First-principles data

At the RPBE-D3//r2SCAN+rVV10 level, atomic N adsorbed on α-cristobalite SiO2(101) with 2.4 OSiMe3 and 2.4 OH per nm² (surface concentration 0.61E14 cm-2) (remark: not checked against measurements; one of several forms of this termination; at best metastable, as a reacted form is lower in r2SCAN+rVV10) shows an adsorption energy (negative if bound) of -0.11 eV and an adsorption energy (against half a free N2 molecule) of 4.95 eV. According to r2SCAN+rVV10//rev-vdW-DF2, SiF$_{3}$CH$_{3}$ adsorbed on Ru/Si-terminated CsCl-type RuSi(110) (remark: the same calculation in rev-vdW-DF2 missed its lab check) has an adsorption energy (negative if bound) of -0.35 eV and a formation energy (against CH4(g), SiH4(g), HF(g) and H2(g)) of -4.47 eV.